We ran TASK on a V_O–2H complex near the o-Hf0.5Zr0.5O2(100)/a-SiO2 interface (5.7 Å into the amorphous SiO2 from interface 1) (remark: one site in one model; one charge is only metastable; includes a wider rearrangement of the stack; the same calculation in HSE06 missed its lab check) and found that its trap energy above the o-Hf0.5Zr0.5O2 valence band maximum, +2/+1 transition is 5.45 eV. We ran r2SCAN meta-GGA on a missing oxygen atom near the interface of o-Hf0.5Zr0.5O2(100) on a-Al2O3 (2.1 Å into the orthorhombic Hf0.5Zr0.5O2 from interface 2, at a site bonded to 1 Hf + 2 Zr) (remark: one site in one model; the same calculation in HSE06 missed its lab check) and found that its trap energy above the o-Hf0.5Zr0.5O2 valence band maximum, +2/+1 transition is 2.72 eV, its trap energy above the o-Hf0.5Zr0.5O2 valence band maximum, +1/0 transition is 3.19 eV and its trap energy above the o-Hf0.5Zr0.5O2 valence band maximum, 0/-2 transition is 4.27 eV.